DFT results

Formula & Case & Theory & Remark & CTL (+2/+1) referenced to the valence band edge, -2% in-plane biaxial strain on (001) [eV] \\
\hline
rhombohedral lanthanum aluminate & substitutional F impurity at the O site complexed with a substitutional Mg impurity at the Al site (F_O–Mg_Al), in its lowest form at each charge & HSE06 & rough, as the host's stress is far from linear; the supercell may bias an open shell's anisotropy; it may have changed its form; a charge isn't stable at this strain; not checked against measurements & -0.116 \\